Calculated properties

Within PBEsol, the band of the O-H stretch of hydrogen-bonded OH bonded to In and Zn (one mode per cell) at the reacting site before the step O-H* + AlMe3 → O-AlMe2* + CH4 on amorphous InGaZnO4 surface model (OH coverage = 6.9 nm⁻²) (1.2 nm² cell) (remark: not checked against measurements; one small patch, and a learned potential made the glass) is found to have a per-cell infrared absorption intensity for light polarized normal to the surface of 7.7 km/mol.
Within DD-PBE0 on HSE06 geometries, the N–vacancy complex (N_O–V_O) in cubic Y2O3 (Ia-3) (charge 0, spin 1/2, about C1 symmetry, nucleus: Y with 4 O at 2.20 to 2.34 Å and 1 N at 2.25 Å, 4.25 Å from the atom with the most spin) (remark: hardly checked against measurements for such a metal; the orbital term is left out, and may be large; the isotropic part lacks core polarization) is found to have a ⁸⁹Y isotropic hyperfine coupling constant of -35.7 MHz and an anisotropic ⁸⁹Y hyperfine parameter b (A∥ = a + 2b) of -3.39 MHz.
The La–Sc complex (La_Zr–Sc_Zr) in monoclinic ZrO2 (charge -1, spin 1/2, about C1 symmetry, nucleus: O with 1 O at 2.12 Å, 3 Zr at 2.18 to 2.21 Å and 1 Sc at 2.66 Å, 2.12 Å from the atom with the most spin) was studied in HSE06 (remark: this charge is never the stable one), where its oxygen-17 hyperfine interaction tensor eigenvalue closest to zero equals -0.37 MHz, its ¹⁷O HFC principal value Aii (second largest in magnitude) equals -1.03 MHz, its oxygen-17 hyperfine interaction tensor eigenvalue farthest from zero equals -230 MHz and its core-polarization contribution to the ¹⁷O isotropic hyperfine coupling constant equals 65.9 MHz.
Cleavage along a (10-10) plane doped with Fe at Al sites in AlN (P63mc) (wurtzite structure, 1.62 Fe per nm² or 1 per 4 primitive cells of the plane, neutral cell, cut between atomic planes 1.79 Å apart, with Al and N outermost on both sides) was studied in r2SCAN, where its largest site magnetic moment with the two halves moved rigidly far apart equals 3.77 μB.
gaseous GaCpMe2 (name: (cyclopentadienyl)dimethylgallium) was studied in binary-encounter-Bethe (BEB) theory on Hartree-Fock orbitals with an ωB97M-V threshold (remark: this method missed its lab check), where its peak total electron-impact ionisation cross-section equals 20.0 Å².
Within HISS, a near-interface V_O–F complex for HfO2/SiO2 on Si(001) in model 2 (0.0 Å into the Si from interface 1, the upper (001) face of Si against SiO2) (remark: one site in one model; a metastable level in HSE06; the same calculation in HSE06 missed its lab check) is found to have an E(+1/0) − EV, with EV of Si of 1.25 eV and an E(0/-1) − EV, with EV of Si of 1.01 eV.
Within PBEsol, the band of the skeletal bend at Mo bonded to Cl and four O (mixed with the skeletal bend at Hf bonded to seven O; one mode per cell) at the reacting site before the step O-H* + O-MoO2Cl* → (O)2MoO2* + HCl (earlier: MoO2Cl2 binds at O-H and loses Cl as HCl) on hydroxylated monoclinic HfO2(-111), with 2.3 terminal OH and 2.3 bridging OH per nm² (1.3 nm² cell) (remark: such values missed their lab check in r2SCAN+rVV10; other bonds also changed, which the equation doesn't show; less sure, as it couples to atoms that were held) is found to have a harmonic frequency of 291 1/cm.
Within transition-state theory on ωB97M-V//r2SCAN+rVV10, the reaction GaCl3(g) + H* → GaCl2* + HCl(g) (exchange with a surface group; the two bonds swap partners) at a surface Ge atom on H-covered Ge(110) (1.36 nm² cell) (remark: not checked against measurements) is found to have a log10 r (r in s⁻¹ per free site), from the gas phase at 1 Torr and 300 °C of -6.7, a log10 r (r in s⁻¹ per free site), from the gas phase at 1 Torr and 400 °C of -5.4, a log10 r (r in s⁻¹ per free site), from the gas phase at 1 Torr and 500 °C of -4.3, a log10 of the rate constant in s⁻¹ from the adsorbed state at 300 °C of -0.6, a log10 of the rate constant in s⁻¹ from the adsorbed state at 400 °C of 1.5 and a log10 of the rate constant in s⁻¹ from the adsorbed state at 500 °C of 3.0.
A Ga atom (bonded to 5 O; to 4 O without the defect; 2.45 Å from the defect) at interstitial H (charge -1; as a hydroxyl; nearest metals Ga at 2.4 Å, Ga at 2.5 Å, Ga at 2.9 Å, Ga at 3.0 Å and Ga at 3.2 Å) in amorphous Ga-Zn oxide (Ga:Zn = 5:1) was studied in LAK on r2SCAN geometries (remark: such values missed their lab check; a learned potential made the glass; metals trap two of the electrons; includes a lasting rearrangement of the glass), where its C_Q(⁷¹Ga) equals -7.3 MHz.
The As–Be complex (As_B–Be_B) in cubic BAs (F-43m) (charge +1, atom: B with 4 As at 2.05 to 2.07 Å, 3.5 Å from the defect) was studied in r2SCAN ΔSCF (remark: such values missed their lab check, which had only other elements; one k-point can split like atoms by about 0.3 eV), where its ΔEB(B 1s) relative to the perfect crystal equals 0.57 eV, its B 1s initial-state CLS vs. defect-free bulk equals 0.59 eV and its final-state term of the B 1s CLS (referenced to the defect-free bulk) equals -0.02 eV.
Within r2SCAN+rVV10, the reaction Zr-O + NH3 → Zr-NH2 + H-O of one molecule with one Zr-O bond in Zr2Al2O7 glass (at one 2.02 Å bond picked as typical, with the attacked Zr bonded to 7 O, and the leaving O to 1 Al and 2 Zr at angles of 106° and 121° to the bond, before the molecule comes) (remark: a learned potential made the glass) is found to have a Bader charge on the attacked Zr atom of 2.66 e and a net Bader charge on the departing O of -1.38 e.
a-SiOₓ with x = 1.5 and one extra Ag atom (charge +1, mean over cells) was studied in r2SCAN (remark: not checked against measurements; the glass is a bond-switching model), where its activation barrier for moving 10 Å from the ground-state site equals 0.43 eV.
Within LDA, 16-formula-unit rock-salt MgO supercell with 2 Li_Mg and 2 F_O (lowest arrangement found, stress-free, space group Fmmm, pseudocubic axes a ≤ b ≤ c) (remark: the same calculation in PBEsol on the r2SCAN+rVV10 structure missed its lab check) is found to have an optical dielectric constant ε_opt (E ∥ a) of 2.98, an ε^∞_bb of 2.98 and a clamped-ion dielectric constant in the c direction of 2.98.
Al diffusion along the coincidence interface of Cu(111) with bcc Ta(110) (matched at 14:10 surface cells, rotated by 10.2°, Ta strained by 3.1% and -2.7%) was studied in RPBE (remark: the same calculation in r2SCAN missed its lab check; an idealized interface), where its segregation energy from the Cu lattice interior, most stable bulk site as reference (negative = stable segregation) equals -0.06 eV.
Within RPBE//rev-vdW-DF2, the reaction Ni(CH2CHCH2)(Cp)* → Ni(Cp)* + CH2CHCH2* on Ni-terminated δ-Ni2Si(100) (axes b < a < c) precovered with 7.6 H per nm² (1.05 nm² cell) (remark: the layer rearranges into a higher form than its reference, and a lower one may exist; an adsorbate's ring lies on the surface, and has nearly left its metal; close to its periodic image, so may depend on the cell's size; a lower path may have been missed; only an estimate, as no saddle converged; the reactant is unbound in this method, so this means little) is found to have a transition-state energy relative to the adsorbed reactant of 0.21 eV.
Within transition-state theory on RPBE with PBEsol's prefactor, a single Mg adatom at an A step (with a square microfacet) of Hf(0001) (remark: the same calculation in r2SCAN+rVV10 missed its lab check on barriers; the slab's magnetism may be an artefact) is found to have a step-edge diffusion hop rate per path along the lower side of the step at 25 °C of 2.2e+08 s⁻¹, a step-edge diffusion hop rate per path along the lower side of the step at 100 °C of 1.5e+09 s⁻¹, a step-edge diffusion hop rate per path along the lower side of the step at 250 °C of 1.4e+10 s⁻¹ and a step-edge diffusion hop rate per path along the lower side of the step at 400 °C of 5e+10 s⁻¹.
Within PBEsol ΔSCF on HSE06 geometries, an O atom (bonded to 3 Zr at 2.03 to 2.27 Å; 1.7 Å from the defect's centre; 2.6 Å into the amorphous ZrO2 from the interface) at an O vacancy (charge 0; 4.1 Å into the amorphous ZrO2 from the interface) in a stack of a-ZrO2/a-Al2O3 stack (remark: atoms' shifts narrowly missed their lab check; one small model of the interface; includes a wider rearrangement of the stack) is found to have a defect-induced shift in the O 1s binding energy of the same atom of -0.04 eV, a contribution of initial-state effects to the oxygen 1s XPS shift compared with the same atom without the defect of 0.06 eV and a contribution of final-state screening to the oxygen 1s XPS shift compared with the same atom without the defect of -0.10 eV.
the elementary step CH3CH2CH2CH2* → CH3CH2CH2CH* + H* at the Al/Ru-terminated (110) surface of RuAl was studied in harmonic transition-state theory on rev-vdW-DF2 (remark: this method missed its lab check on barriers), where its lg(k_fwd/s⁻¹) at 200 °C equals 11.7, its lg(k_fwd/s⁻¹) at 300 °C equals 12.0, its lg(k_fwd/s⁻¹) at 400 °C equals 12.2 and its log10 of the site-normalized backward rate constant in s⁻¹ at unit coverages, 300 °C equals 8.7.
CoAl (Pm-3m) (in tension along [110], other stresses relaxed) was studied in r2SCAN (remark: run without spin, though a magnetic state lies lower at the highest stress; past the first instability in r2SCAN), where its relative change in volume ΔV/V0 under 12.5% tensile strain equals 8.8 %, its relative change in volume ΔV/V0 under 15% tensile strain equals 10.7 %, its relative change in volume ΔV/V0 under 17.5% tensile strain equals 12.7 %, its relative change in volume ΔV/V0 under 20% tensile strain equals 14.6 %, its relative change in volume ΔV/V0 under 22.5% tensile strain equals 16.8 % and its relative change in volume ΔV/V0 under 25% tensile strain equals 18.7 %.
Within LAK on r2SCAN geometries, Zn-doped AlSb (F-43m, 2.7×10²⁰ cm⁻³, 1.56% of Al sites substituted) (periodic array of neutral dopants, at the undoped r2SCAN+rVV10 lattice, no spin-orbit coupling) (remark: not checked against measurements) is found to have a position of the L conduction-band minimum relative to Ec before doping of 0.216 eV, a Δ(EL − Ec) of the L conduction valley on doping of -0.005 eV, a conduction valley offset ΔEΓ from the band edge (undoped host) of 0.706 eV and a doping-induced change in the conduction valley offset EΓ − Ec of -0.006 eV.
Within HSE06, the Ga–vacancy complex (Ga_Al–V_O) in α-Al2O3 (charge -1, spin 1/2, about C1 symmetry, nucleus: O with 4 Al at 1.85 to 2.01 Å, 2.95 Å from the atom with the most spin) is found to have a net p-electron spin within the atom's projector augmented-wave sphere of 0.016 electrons.
Within r2SCAN, NaCl (Fm-3m) (in tension along [100], other stresses relaxed) is found to have a d(Na–Cl) of the most stretched bond at tensile strain ε = 0% of 2.799 Å, a d(Na–Cl) of the most stretched bond at tensile strain ε = 1% of 2.827 Å, a d(Na–Cl) of the most stretched bond at tensile strain ε = 2.5% of 2.869 Å, a d(Na–Cl) of the most stretched bond at tensile strain ε = 5% of 2.939 Å, a d(Na–Cl) of the most stretched bond at tensile strain ε = 7.5% of 3.009 Å and a d(Na–Cl) of the most stretched bond at tensile strain ε = 8.1% of 3.026 Å.
t-phase HfO2 (P42/nmc) with 6.25 cation % La filled layer by layer into adjacent cation planes stacked along [010] of the polar phase and compensating vacancies at 1.56% of the O positions (stress-free, Hf30La2O63 cell) was studied in HSE06 on r2SCAN+rVV10 geometries (remark: the same calculation in r2SCAN+rVV10 missed its lab check; the tetragonal cell is distorted, and is tetragonal only on average), where its relative energy with respect to the ferroelectric Pca2_1 phase equals 27.0 meV per formula unit.
V randomly substituted for Ti in TiSi2 (Fddd) (2.9 per 100 lattice sites, or 9% of the Ti sites) was studied in LDA on PBEsol geometries, where its DOS at EF equals 0.36 states/(eV atom).
Within ωB97M-V/C-PCM//B3LYP-D4, the aqueous cleavage of the Si-Si bond of Si(SiH3)F2-SiH3 (a cluster model of silicon) by F⁻ (4 further explicit waters, etchant at 1 mol/L, associative path) (remark: this method missed its lab check; no saddle was found, so a constrained structure stands in for it) is found to have a free energy of the Si–F bond-forming transition state TS1 relative to the isolated reactants at 25 °C of 29.0 kJ mol⁻¹ and a free energy of the second transition state (Si–Si bond breaking) with respect to the isolated reactants at 25 °C of 36.8 kJ mol⁻¹.
Within r2SCAN, an extra Sb atom in amorphous Ta50N32O18 (relaxed from the largest voids, mean over sites) (remark: a learned potential made the glass) is found to have an electrons lost by Sb at its resting site (Bader analysis) of -0.64 e, a Sb Bader volume at the local minimum of 27.9 Å3, a local magnetic moment of Sb in the relaxed position of 0 μB and an equilibrium distance between Sb and the closest atom of 2.69 Å.
The band of the bend of OH bonded to Si (mixed with the rock of CH3 bonded to C; rock of CH3 bonded to N; the highest in wavenumber of 3 such; 2 modes per cell) at the reacting site before the step (O)2Hf(NEtMe)2* + H2O → (O)2Hf(NEtMe)(OH)* + HNEtMe (earlier: Hf(NEtMe)4 binds at O-H and loses NEtMe as HNEtMe, then the grafted group loses NEtMe as HNEtMe to another O-H) on amorphous SiO2 surface model (OH coverage = 4.1 nm⁻²) (1.5 nm² cell) was studied in PBEsol (remark: not checked against measurements; one small patch, and a learned potential made the glass), where its per-cell infrared absorption intensity for light polarized normal to the surface equals 120 km/mol.
antipolar orthorhombic (Pbca) Hf0.5Zr0.5O2 with Ba on 6.25% of the cation sites and compensating vacancies on 3.12% of the O sites (clamped to the polar phase's (001) plane at +2% biaxial strain, in its own lowest orientation, one quasi-random Hf15Zr15Ba2O62 cell) was studied in PBEsol (remark: not checked against measurements), where its relative energy (polar Pca2_1 film = 0) equals -36.7 meV per formula unit.
Within r2SCAN, N_i migration in V2AlC (P63/mmc) (at the highest saddle for diffusion within the (001) plane, N next to 2 Al and 1 V) is found to have a lower vibrational energy ħω of N perpendicular to the migration path (host atoms fixed) of 67 meV and an energy ħω of the higher of the two N modes transverse to the diffusion path (frozen lattice) of 87 meV.
(100) cleavage with N occupying interstitial sites on the fracture plane in Mo (Im-3m) (2.52 N per nm² or 1 per 4 primitive cells of the plane, neutral cell, cut between atomic planes 1.58 Å apart) was studied in r2SCAN (remark: r2SCAN probably overstates the clean faces' magnetism), where its energy per unit area to pull the two half-crystals rigidly apart by 2.2 Å equals 5.745 J/m^2 and its rigid separation energy in the large-separation limit equals 6.749 J/m^2.
An O atom (bonded to 1 In and 3 Zn; 3.41 Å from the defect) at interstitial H (charge -1; as a hydroxyl; nearest metals Zn at 2.4 Å, Zn at 2.5 Å, Zn at 2.7 Å, Zn at 2.8 Å and Zn at 2.8 Å) in amorphous In-Zn-O with In:Zn = 1:5 was studied in HSE06 on r2SCAN geometries (remark: such values missed their lab check; a learned potential made the glass; it may ionize in a larger cell; metals trap two of the electrons, and in HSE06 such forms are almost never as stable as charge +1), where its electric quadrupole coupling constant C_Q of the O-17 nucleus equals -2.09 MHz.
Within r2SCAN ΔSCF on r2SCAN+rVV10 geometries, an N atom (bonded to 2 C and Zr) of intact adsorbed Zr(NEtMe)4 on pristine Ru(0001) (coverage 0.63 per nm²) (remark: its lab check passed, but had no case like this; the hole is probably overscreened in this small cell; a charge-transfer final state, so the main line may lie higher) is found to have a N 1s BE (vs. EF, one-point calibration to experiment) of 397.77 eV.